Within r²SCAN+rVV10, rhombohedral Os3Te8 (R-3) is found to have a density of 9.77 g/cm³, an energy above competing phases of 86 meV/atom, a cohesive energy of 4.20 eV/atom and a states at Fermi level of 0.51 per eV per atom.